1. Be1 Cu2 I4 (space group I-4): r2SCAN+rVV10 ρ 5.41 g cm⁻³, formation energy ΔEcp relative to the most competing phases 18 meV/atom, cohesive energy 2.94 eV/atom
2. Nd1 P2 Ru2 (space group I4/mmm): r2SCAN ρ 8.03 g cm⁻³, formation energy ΔEcp relative to the most competing phases -51 meV/atom, total DOS at the Fermi energy 0.38 per eV per atom
3. Cr3 Ir4 O14 (space group P4_2/mnm): r2SCAN+U ρ 8.85 g cm⁻³, formation energy ΔEcp relative to the most competing phases -2 meV/atom, total DOS at the Fermi energy 0.22 per eV per atom
4. Li2CrMoF8 (space group Cmmm): PBE ρ 3.63 g cm⁻³, formation energy ΔEcp relative to the most competing phases 47 meV/atom, cohesive energy 4.51 eV/atom
5. C1 N1 Ta1 W1 (space group Pmm2): r2SCAN ρ 15.30 g cm⁻³, formation energy ΔEcp relative to the most competing phases 38 meV/atom, cohesive energy 7.81 eV/atom, total DOS at the Fermi energy 0.08 per eV per atom
6. Gd2Be2O5 (space group C2/c): r2SCAN ρ 7.26 g cm⁻³, formation energy ΔEcp relative to the most competing phases 55 meV/atom, cohesive energy 6.65 eV/atom
7. As1 Li2 Na1 S4 (space group Pmn2_1): r2SCAN ρ 2.29 g cm⁻³, cohesive energy 3.31 eV/atom
8. Al4 Co1 Fe1 Ni2 (space group P4/mmm): r2SCAN ρ 5.92 g cm⁻³, cohesive energy 4.65 eV/atom
9. As7 K4 Li3 O42 Te7 (space group P312): r2SCAN+rVV10 ρ 4.65 g cm⁻³, formation energy ΔEcp relative to the most competing phases 0 meV/atom
10. Cl3 W1 (space group P6_3/mcm): r2SCAN+U+rVV10 ρ 4.77 g cm⁻³
11. defect chalcopyrite CdAl2Te4: PBEsol ρ 5.07 g cm⁻³ [measured: density = 5.1 g/cm³ (defect chalcopyrite, structure assignment uncertain)]
12. TaCoB (space group Pnma): PBE ρ 12.69 g cm⁻³, formation energy ΔEcp relative to the most competing phases 6 meV/atom, cohesive energy 7.09 eV/atom, total DOS at the Fermi energy 0.79 per eV per atom